First-principles data

perovskite CaTiO3 with 2 In for Ti and 1 O vacancy in 8 formula units, lowest arrangement found, stress-free, space group P1, pseudocubic axes a ≤ b ≤ c, single domain at 0 K and fixed strain by DFT-PBEsol (remark: the same calculation in r2SCAN+rVV10 missed its lab check; the cell is polar, so this may be a frozen ferroelectric's response; r2SCAN+rVV10 overestimates undoped CaTiO3's permittivity) → orientationally averaged static dielectric constant 62.4, a-axis static dielectric constant 70.7, zero-frequency dielectric constant for E ∥ b 67.7, c-axis static κ 48.8
monoclinic (P21/c) Hf0.5Zr0.5O2 with Ba on 3.12% of the cation sites and Ta on 6.25% of the cation sites, stress-free, one quasi-random Zr15Hf14Ta2BaO64 cell by DFT (LDA) → mean static dielectric constant at fixed strain 19.5, lowest principal static dielectric constant at constant strain 15.7, middle eigenvalue of the static dielectric tensor at fixed strain 20.5, largest principal static dielectric constant at fixed strain 22.4
Ca,Mo-codoped polar orthorhombic ZrO2 (Pca2₁) with 6.25% Ca and 6.25% Mo on the cation sites, stress-free, one quasi-random Zr28Ca2Mo2O64 cell by DFT-HSE06 → mean static dielectric constant at fixed strain 29.9, low-frequency dielectric constant along [100], the long axis, at constant strain 21.7, b-axis static k value at fixed strain 30.7, static dielectric constant along the polar c axis at fixed strain 37.2
polar orthorhombic (Pca21) Hf0.75Zr0.25O2 with Gd on 12.5% of the cation sites and compensating vacancies on 3.12% of the O sites, stress-free, one quasi-random Hf21Zr7Gd4O62 cell by DFT-r2SCAN → mean static dielectric constant at fixed strain 23.4, low-frequency dielectric constant along [100], the long axis, at constant strain 20.3, b-axis static k value at fixed strain 24.0, static dielectric constant along the polar c axis at fixed strain 25.9
Sc/W co-doped tetragonal Hf0.5Zr0.5O2 (P42/nmc) with 12.5% Sc and 6.25% W on the cation sites, stress-free, one quasi-random Hf13Zr13Sc4W2O64 cell by r2SCAN+rVV10 (remark: this method missed its lab check; the tetragonal cell is distorted, and is tetragonal only on average) → mean static dielectric constant at fixed strain 46.4, lowest principal static dielectric constant at constant strain 19.7, middle eigenvalue of the static dielectric tensor at fixed strain 46.4, largest principal static dielectric constant at fixed strain 73.1
KNbO3 perovskite, (111) film at +2% biaxial strain, space group Cm, pseudocubic axes a ≤ b ≤ c, single domain at 0 K and fixed strain by r2SCAN+rVV10 with PBEsol's Born charges and ε∞ (remark: this method missed its lab check) → orientationally averaged static dielectric constant 29.0, out-of-plane static dielectric constant 29.7, a-axis static dielectric constant 28.9, zero-frequency dielectric constant for E ∥ b 29.1, c-axis static κ 29.1
tetragonal (P42/nmc) Hf0.5Zr0.5O2 co-doped with Gd on 6.25% and Ge on 3.12% of the cation sites, with compensating vacancies on 1.56% of the O sites, stress-free, one quasi-random Zr15Hf14Gd2GeO63 cell by DFT-HSE06 (remark: the same calculation in r2SCAN+rVV10 missed its lab check) → mean static dielectric constant at fixed strain 36.5, lowest principal static dielectric constant at constant strain 20.6, middle eigenvalue of the static dielectric tensor at fixed strain 43.5, largest principal static dielectric constant at fixed strain 45.3
Ca/Ta co-doped tetragonal Hf0.5Zr0.5O2 (P42/nmc) with 6.25% Ca and 12.5% Ta on the cation sites, stress-free, one quasi-random Hf13Zr13Ta4Ca2O64 cell by DFT-r2SCAN (remark: the same calculation in r2SCAN+rVV10 missed its lab check; the tetragonal cell is distorted, and is tetragonal only on average; linear only in small fields) → mean static dielectric constant at fixed strain 35.1, lowest principal static dielectric constant at constant strain 18.4, middle eigenvalue of the static dielectric tensor at fixed strain 38.5, largest principal static dielectric constant at fixed strain 48.4
monoclinic P21/c ZrO2 with 12.5% cation-site Sc doping and 3.12% of O sites vacant for charge compensation, clamped to the polar phase's (001) plane at -2% biaxial strain, in its own lowest orientation, one quasi-random Zr28Sc4O62 cell by DFT (LDA) (remark: not checked against measurements) → mean static dielectric constant at fixed strain 17.8, out-of-plane static permittivity at fixed strain, long axis along the film normal and twofold axis in plane 15.8, ε∞ (mean) 5.20, lowest principal static dielectric constant at constant strain 15.6, middle eigenvalue of the static dielectric tensor at fixed strain 18.4, largest principal static dielectric constant at fixed strain 19.3
Mg/Mo co-doped tetragonal ZrO2 (P42/nmc) with 6.25% Mg and 6.25% Mo on the cation sites, stress-free, one quasi-random Zr28Mg2Mo2O64 cell by DFT-r2SCAN (remark: the same calculation in r2SCAN+rVV10 missed its lab check; the tetragonal cell is distorted, and is tetragonal only on average; the cell is held, and may deform if free) → mean static dielectric constant at fixed strain 42.4, lowest principal static dielectric constant at constant strain 21.8, middle eigenvalue of the static dielectric tensor at fixed strain 46.1, largest principal static dielectric constant at fixed strain 59.3